Computed values

Formula  Symmetry  System  Functional  Remark  Result
the reaction CH3C(CH)C(CH2)CH3* → CH3C(C)C(CH2)CH3* + H* on Ru(0001)  -  -  rev-vdW-DF2  -  C-H bond length in the transition state (breaking bond) 1.59 Å; rigid-slab imaginary frequency at the first-order saddle point, given as a positive number 801 cm⁻¹; net Bader charge of the adsorbate at the transition state -0.71 e; E_ZPE(TS) − E_ZPE(IS) -0.10 eV
protonolysis reaction MoOCl4(g) + H2O2(g) → MoO(OOH)Cl3(g) + HCl(g)  -  -  PBE0-D3(BJ)//ωB97X-D3(BJ)  the same calculation in ωB97M-V missed its lab check on transition metals' reaction enthalpies  ΔH_rxn at 298 K -9.8 kJ/mol
a-Si3N4 surface terminated by NH2 (4.3 nm⁻²) and NH (4.3 nm⁻²), with Mo(cht)(CO)2 chemisorbed through loss of CO from Mo(cht)(CO)3  -  reaction Mo(cht)(CO)2* + H2 → MoH(cht)(CO)2* + H* (with that H on an atom that held the fragment), in-plane cell area 1.16 nm²  rev-vdW-DF2//r2SCAN+rVV10  not checked against measurements; a lower path may exist; its edge-sharing tetrahedra may be unusually reactive; one patch of a glass that a learned potential made; the adsorbed and transition states count from slightly different forms of the surface; the reference surface relaxed to a lower form; the slab has a lower form  activation barrier from the adsorbed state 1.08 eV
α-Al2O3  -  N_O-C_O pair, spin-1/2 center with charge +2 and roughly C1 symmetry  HSE  -  combined contribution of all aluminum atoms to the net spin magnetisation 0.14 electrons; combined contribution of all carbon atoms to the net spin magnetisation 0.54 electrons; combined contribution of all nitrogen atoms to the net spin magnetisation 0.14 electrons; combined contribution of all oxygen atoms to the net spin magnetisation 0.17 electrons
a 4-atom Ag cluster on monolayer h-BN  -  unreacted with the surface  r2SCAN+rVV10  this method missed its lab check  energy of the heaped or upright form less the flat-lying form -0.11 eV
NiSi  No. 62  Pd_Ni  RPBE  not checked against measurements  E_f − E_f,min for Pd sites, Ni-rich limit bounded by zero native defect formation energy 0.26 eV; E_f − E_f,min for Pd sites, Si-rich limit bounded by zero native defect formation energy 0.00 eV; relative formation energy of Pd (most stable site = 0) at chemical potentials midway between the two limits 0.00 eV
zinc-blende SiGe  F-43m  C on Si's site next to a vacancy of Si, an ordered alloy, net spin 1 μB at charge +1 and 0 μB at charge 0  HISS  the same atoms are lower as another defect; the spin is unsure; may be a broken-symmetry spin state; such values missed their lab check  emission FWHM at 0 K for electron capture in charge state +1 0.09 eV; PL FWHM (0 K, hole capture, initial charge 0) 0.09 eV
wet-etch step in which aqueous H2PO4⁻ breaks the Ga-O bond of the Ga2O3 cluster model Ga(OH)2(H2O)-OGa(OH)2(H2O)  -  explicit solvation by 3 further H2O, 1 mol dm⁻³ etchant, mechanism in which the metal first coordinates the new ligand  LC-ωPBE-D3(BJ)/SMD//B3LYP-D4  this method missed its lab check; the change with temperature is unreliable; the metal has fewer neighbors than in many solids, so may react far more easily than its film; the metal may hold too few waters; ωB97M-V's barriers on metals are below measured ones; forms with a further bridge, which can be much lower, were left out  log10(k_Eyring/s⁻¹) per bond at 80 °C with 1 mol/L etchant 8.7; log10(k_Eyring/s⁻¹) per bond at 160 °C with 1 mol/L etchant 8.4
wurtzite AlN  -  Ba_Al  r²SCAN  -  Q_Bader(Ba), q = +2 1.41 e; Q_Bader(Ba), q = -1 1.26 e
t-Hf0.5Zr0.5O2 (100) slab in vacuum (P42/nmc, 8 cation layers)  -  2 H2O adsorbed on each side of the slab per 37 Å² cell, Hf and Zr on alternating planes, indexed to a 3.6 × 3.6 × 5.2 Å bulk cell  r2SCAN on r2SCAN+rVV10 geometries  not checked against measurements; sensitive to the arrangement of H  absolute difference in E_vac between the top and bottom surfaces 0.00 eV
vacant O site near the boundary between a nitrided SiO2 film and the polar faces of the 4H polytype of SiC  -  in a-SiO2 at a distance of 5.5 Å from interface 1, where the 4H-SiC (0001) Si face meets nitrided SiO2, position coordinated to 2 Si  HSE  one site in one model  total spin magnetic moment (q = +1) 1 Bohr magnetons; d(Si–Si), shortest across the vacancy in the +1 charge state 4.59 Å; largest atomic Hirshfeld spin population, on Si, charge state +1 0.67 Bohr magnetons
amorphous InGaZnO4  -  O atom (bonded to 1 In and 2 Ga; 2.31 Å from the defect) at an O vacancy (charge +2; the missing O was bonded to 1 In, 1 Ga and 1 Zn; nearest metals Zn at 2.0 Å, Ga at 2.3 Å, In at 2.5 Å, Ga at 3.1 Å and Ga at 3.3 Å)  r²SCAN  such values missed their lab check; a learned potential made the glass  nuclear quadrupole coupling constant C_Q of ¹⁷O 5.88 MHz; electric field gradient asymmetry parameter 0.16
α-cristobalite SiO2(101) with 4.9 single silanols per nm²  -  reaction O-SiH(NMe2)2* + OH → O-Si(NMe2)2(OH)* + H (ligand's substitution by a radical; following O-H* + SiH(NMe2)3 → O-SiH(NMe2)2* + HNMe2; the grafted Si is bonded to one O of the surface), 1.63 nm² cell  r2SCAN+rVV10  not checked against measurements; a higher saddle may lie on the way; depends on whether the radical takes a hydrogen bond; the surface has already gained unpaired spins  activation energy from the adsorbed state 0.02 eV
SiH4 adsorbed on GaN(10-10), with one OH on each top Ga and one H on each top N  -  coverage 1.01 per nm², intact  rev-vdW-DF2//r2SCAN+rVV10  not checked against measurements  adsorbate binding energy E_b (more negative = stronger binding) -0.26 eV
AlH(CH3)2* → AlH(CH3)* + CH3* on Al-terminated θ-CuAl2(001) with 21.9 preadsorbed Cu atoms per nm²  -  slab cell with a surface area of 1.46 nm²  rev-vdW-DF2  this method missed its lab check on clean surfaces' barriers; the surface itself rearranges; a bond is so stretched that an adsorbate may be little more than its pieces; the layer rearranges into a lower form than its reference; an adsorbed state may be short-lived; the layer has a lower arrangement that the search missed; counts from the reactant's rearranged layer; the top may be too high, as its layer is in a higher form than the reactant's; the layer is metastable  reverse reaction barrier with respect to separately adsorbed products 0.07 eV
OH adsorbed on a freestanding MoS2 monolayer with one S vacancy per 16 top-layer S sites  -  molecular adsorbate, areal density 0.72 nm⁻²  r2SCAN+rVV10  -  shortest interfacial O-Mo bond, adsorbate O to substrate Mo 2.14 Å; largest change in O-H bond length on adsorption -0.003 Å
interface of fcc Cu and C11b MoSi2 with Cu(111) ∥ MoSi2(110)  -  ordered bottom → top, 3:1 lateral supercell, strained ≤1.7%, close-packed directions in parallel  r2SCAN + Landauer transport  this method missed its lab check on sharp joins of pure metals; an idealized interface; sensitive to the cell, as the crystal has few channels  resistance-area product 14.8 fΩ m²; 1 − T̄ for electrons incident from the lower Cu (T̄ = mean transmission probability) 95.4 %; average reflection probability of electrons arriving from the overlying MoSi2 55.3 %; area-normalized Landauer conductance 0.05090 ×10¹⁵ S/m²
rutile SnO2  -  N_O, charge 0, spin 1/2, about C2v symmetry, nucleus: O with 3 Sn at 2.06 to 2.07 Å, 2.93 Å from the atom with the most spin, mean of 4 alike, the higher in isotropic coupling's size of 2 such  PBEsol on HSE06 geometries  -  isotropic hyperfine interaction with the oxygen-17 nucleus -1.14 MHz; anisotropic ¹⁷O hyperfine coupling constant b (A∥ = a + 2b) -3.42 MHz; ¹⁷O quadrupolar coupling constant C_Q 6.27 MHz; site spin magnetisation (Voronoi-cell integration) 0.019 electrons
gas-phase reaction AlMe2(OiPr) → AlMe2 + OiPr  -  -  PBE0-D3(BJ)  not checked against measurements  bond strength as the dissociation enthalpy at T = 298 K 465.8 kJ/mol; reaction entropy at a temperature of 298 K and a pressure of 1 bar 172 J/(mol K)
gas-phase protolysis Ti(N(CH3)2)4 + HCOOH → Ti(N(CH3)2)3(HCOO) + HN(CH3)2  -  -  PBE0-D3(BJ)//ωB97X-D3(BJ)  the same calculation in ωB97M-V missed its lab check on transition metals' reaction enthalpies  ΔH_rxn at 298 K -75.3 kJ/mol
AlH3 adsorbed on Al/Ir-terminated IrAl(110)  -  -  rev-vdW-DF2  a bond is so stretched that an adsorbate may be little more than its pieces  ΔZPE of adsorption 0.08 eV; q_Bader(ads) 0.91 e; adsorbate-induced work function change, one adsorbate per 1.02 nm² -0.30 eV; highest unscaled harmonic adsorbate frequency ω_max 1946 cm⁻¹
transition state of the gas-phase reaction HfCpCl3 + HOSiH2OSiH2OH → Hf(OSiH2OSiH2OH)CpCl2 + HCl  -  singlet path; path: proton relay through the neighboring OH; second reactant: a molecular model of a pair of neighbouring silanols; surface modeled: silica  ωB97X-D3(BJ)  -  forming Hf–O bond length 2.04 Å; forming-bond Hf-O Mayer BO 0.73; forming H–Cl bond length 1.48 Å; forming-bond H-Cl Mayer BO 0.62; forming H–O bond length 1.00 Å; forming-bond H-O Mayer BO 0.85
reaction Ni(CH2CHCH2)Cp(g) + 13/5 Al(C2H5)3(g) → NiAl(s) + 8/5 Al(C2H5)2Cp(g) + 23/5 C2H4(g) + 33/10 H2(g)  -  -  RPBE//rev-vdW-DF2  this method missed its lab check, putting depositions too far uphill  reaction energy without zero-point or thermal corrections 1.95 eV; Gibbs free energy change at 200 °C for gaseous reactants and products each at 1 bar -2.32 eV; Gibbs free energy change at 300 °C for gaseous reactants and products each at 1 bar -3.04 eV; Gibbs free energy change at 400 °C for gaseous reactants and products each at 1 bar -3.77 eV
an adatom of Ti on free-standing monolayer SnO  -  -  dielectric-dependent range-separated hybrid r2SCAN  the defect holds the carrier little better than the perfect sheet does; the electrons may not be bound; the same atoms are lower as another defect; one charge is never the lowest in HSE06 (negative U); an unsure charge correction; such values missed their lab check  (−/2−) double acceptor level above the valence band 5.01 eV; (−/2−) double acceptor level below the conduction band 0.61 eV; ε(-1/-2) vs. vacuum -2.05 eV